DFT results

An O atom (bonded to 2 Si at 1.62 to 1.64 Å with an angle of 144°; 3.5 Å from the defect's centre; 2.8 Å into the Si from the interface) at a regular Si-Si bond with added H (charge 0; spin moment 1 μB; 1.8 Å into the Si from the interface) in a stack of SiO2 on Si(001) (model 2) was studied in r²SCAN ΔSCF on HSE06 geometries (remark: atoms' shifts narrowly missed their lab check; one small model of the interface; the mean of any spin-split line; atoms move off their sites; the passivant doesn't stay bonded at the defect; the named bond stays whole, and another breaks), where its core-level O 1s binding-energy shift (relative to the same atom without the defect) equals -0.13 eV.

Within PBEsol ΔSCF on HSE06 geometries, an O atom (bonded to 4 La at 2.31 to 2.61 Å; 6.1 Å into the amorphous La2O3 from the interface) in a stack of a-La2O3/a-SiO2 stack (remark: atoms' shifts narrowly missed their lab check; one small model of the interface) is found to have a core-level O 1s binding-energy shift (relative to the mean line inside the amorphous La2O3) of 0.21 eV, an initial-state part of the O 1s shift (relative to the mean line inside the amorphous La2O3) of 0.20 eV and a final-state (screening) part of the O 1s shift (relative to the mean line inside the amorphous La2O3) of 0.01 eV.

Within PBEsol ΔSCF on HSE06 geometries, an O atom (bonded to 2 Si at 1.61 to 1.69 Å with an angle of 157°; 1.7 Å from the defect's centre; 0.1 Å into the amorphous SiO2 from the Si0.75Ge0.25/SiO2 interface at the channel's lower face) at a Si dangling bond (backed by two Ge and one O) (charge -1; at the Si0.75Ge0.25/SiO2 interface at the channel's lower face) in a stack of HfO2/SiO2 bilayer on (001)-oriented Si0.75Ge0.25 epitaxially strained to the Si lattice (remark: atoms' shifts narrowly missed their lab check; one small model of the interface; the alloy is an ordered stand-in) is found to have a core-level O 1s binding-energy shift (relative to the same atom without the defect) of -0.87 eV, an initial-state part of the O 1s shift (relative to the same atom without the defect) of -0.67 eV and a final-state (screening) part of the O 1s shift (relative to the same atom without the defect) of -0.20 eV.

Within r²SCAN ΔSCF, an O atom (bonded to 3 Hf at 1.95 to 2.19 Å; 2.3 Å from the defect's centre; 3.9 Å into the amorphous HfO2 from the electrode's outer plane) at interstitial O (1.7 Å into the amorphous HfO2 from the electrode's outer plane) in a stack of amorphous HfO2 sandwiched between TiN(001) electrodes (remark: atoms' shifts narrowly missed their lab check; one small model of the interface; the stack has a lower, rebuilt form; includes a wider rearrangement of the stack; atoms move off their sites) is found to have a core-level O 1s binding-energy shift (relative to the same atom without the defect) of -0.44 eV.

An O atom (neighbours Zn at 1.95 Å (which has 4 O), Zn at 1.98 Å (3 O), In at 2.08 Å (5 O), Zn at 2.23 Å (5 O); 2.74 Å from the defect) at an O vacancy holding one H (charge -1; as H on metal; the missing O was bonded to 2 In, 1 Ga and 1 Zn; nearest metals In at 1.6 Å, In at 2.0 Å, Zn at 2.2 Å, Ga at 3.3 Å and Ga at 3.4 Å) in amorphous form of InGaZnO4 was studied in r²SCAN ΔSCF (remark: not checked against measurements; a learned potential made the glass; metals trap two of the electrons, and in HSE06 such forms are almost never as stable as charge +1; without the cell's charged background, about 0.2 eV higher per unit of positive charge), where its core-level O 1s binding-energy shift (relative to its element's mean in the defect-free film) equals -0.33 eV.

Within r²SCAN ΔSCF on HSE06 geometries, an O atom (bonded to 2 Hf at 1.97 to 2.64 Å and 1 Zr at 2.03 Å; 2.7 Å from the defect's centre; 3.1 Å into the orthorhombic Hf0.5Zr0.5O2 from the interface) at an O vacancy (charge 0; 5.7 Å into the orthorhombic Hf0.5Zr0.5O2 from the interface) in a stack of o-Hf0.5Zr0.5O2(100) on a-SiO2 (remark: atoms' shifts narrowly missed their lab check; one small model of the interface; the alloy is an ordered stand-in) is found to have a core-level O 1s binding-energy shift (relative to the same atom without the defect) of -0.05 eV.

An O atom (in OH; bonded to H, and to 2 Mo of the surface) of reacted MeSO3H (split into CH3OS (on Mo), O (on Mo) and OH (on Mo)) on bare Mo(110) (coverage 0.89 per nm²) was studied in RPBE ΔSCF on r²SCAN+rVV10 geometries (remark: not checked against measurements; other products may be lower), where its core-level O 1s binding-energy shift (relative to O bonded to H and S in gaseous MeSO3H, after adding the adsorbate-free surface's work function) equals -4.33 eV.

Within HSE06 ΔSCF on r²SCAN+rVV10 geometries, an O atom (in C2H4O2; bonded to H and C) of reacted acetic acid (inserted into a surface Si-Si bond) on H-terminated Si(100)-(2×1) (one H per dimer atom) (coverage 0.85 per nm²) (remark: not checked against measurements; other products may be lower) is found to have a core-level O 1s binding-energy shift (relative to O bonded to H and C in gaseous AcOH) of -2.58 eV.

Within PBEsol ΔSCF on r²SCAN geometries, a nitrogen–hydrogen defect pair (N_O–H_i) in monoclinic ZrO2 (charge +2, on the O site with 3 Zr at 2.05 to 2.16 Å, atom: O with 1 N at 1.48 Å and 3 Zr at 2.23 to 2.28 Å, 1.5 Å from the defect) (remark: such values missed their lab check) is found to have a core-level O 1s binding-energy shift (relative to the same site in the perfect crystal) of 2.78 eV and a core-level O 1s binding-energy shift (relative to the mean over O's sites in the perfect crystal) of 2.56 eV.

An O atom (neighbours Ga at 1.83 Å (which has 4 O), Ga at 1.85 Å (4 O), Ga at 2.05 Å (6 O)) in amorphous 1:3:6 indium-gallium-zinc oxide (defect-free, quenched sample 3) was studied in r²SCAN ΔSCF (remark: not checked against measurements; a learned potential made the glass), where its core-level O 1s binding-energy shift (relative to its element's mean in the defect-free film) equals 0.43 eV.

Within r²SCAN ΔSCF on HSE06 geometries, an O atom (bonded to 2 Si at 1.64 to 1.65 Å with an angle of 130°; 2.8 Å from the defect's centre; 0.8 Å into the amorphous SiO2 from the interface at the Si face (0001) of 4H-SiC) at a C dangling bond (backed by three C, a C on a Si site of the top layer) with added OH (charge 0; 0.2 Å into the amorphous SiO2 from the interface at the Si face (0001) of 4H-SiC) in a stack of model 4 of SiO2 on polar 4H-SiC surfaces (remark: atoms' shifts narrowly missed their lab check; one small model of the interface) is found to have a core-level O 1s binding-energy shift (relative to the mean line inside the amorphous SiO2 without the defect) of -0.71 eV.

An O atom (bonded to 3 Al at 1.82 to 1.96 Å; 4.5 Å from the defect's centre; 5.3 Å into the amorphous Al2O3 from the interface) at an O vacancy (charge 0; 5.1 Å into the amorphous Al2O3 from the interface) in a stack of a-Al2O3/a-InGaZn4O7 stack was studied in HSE06 ΔSCF (remark: atoms' shifts narrowly missed their lab check; one small model of the interface; includes this model's interface dipole), where its core-level O 1s binding-energy shift (relative to the mean line inside the amorphous InGaZn4O7 without the defect) equals 0.44 eV.